1. vacuum-separated ZrO2 (-101) slab containing 8 cation layers and constructed from the monoclinic structure (space group P21/c), O → 2 F substitution, 3 per 35 Å² on each side: r2SCAN+rVV10 (remark: not checked against measurements) out-of-plane distance between metal-ion layers 1 and 2, numbered from each free surface and averaged over the two 2.175 angstrom, out-of-plane distance between metal-ion layers 2 and 3, numbered from each free surface and averaged over the two 2.026 angstrom, out-of-plane distance between metal-ion layers 3 and 4, numbered from each free surface and averaged over the two 1.965 angstrom, out-of-plane distance between metal-ion layers 4 and 5, numbered from each free surface and averaged over the two 1.964 angstrom
2. freestanding (110)-oriented HfO2 thin film 8 cation layers thick, cut from the ferroelectric orthorhombic Pca2_1 phase, polar axis along c, 3 O per surface replaced by 2 F each, per 36 Å² cell: r2SCAN+rVV10 (remark: not checked against measurements; it may have no barrier to the lower form; only metastable) out-of-plane distance between metal-ion layers 1 and 2, numbered from each free surface and averaged over the two 1.667 angstrom, out-of-plane distance between metal-ion layers 2 and 3, numbered from each free surface and averaged over the two 2.106 angstrom, out-of-plane distance between metal-ion layers 3 and 4, numbered from each free surface and averaged over the two 1.567 angstrom, out-of-plane distance between metal-ion layers 4 and 5, numbered from each free surface and averaged over the two 2.043 angstrom
3. vacuum-separated Hf0.5Zr0.5O2 (001) slab containing 6 cation planes and constructed from the tetragonal structure (space group P42/nmc), indexing cell: 3.6 × 3.6 × 5.2 Å, cation order: alternating Hf/Zr planes, HF coverage: 2 per 26 Å² cell on each face: r2SCAN+rVV10 (remark: not checked against measurements; it may have no barrier to the lower form; only metastable) out-of-plane distance between metal-ion layers 1 and 2, numbered from each free surface and averaged over the two 2.779 angstrom, out-of-plane distance between metal-ion layers 2 and 3, numbered from each free surface and averaged over the two 2.562 angstrom, out-of-plane distance between metal-ion layers 3 and 4, numbered from each free surface and averaged over the two 2.569 angstrom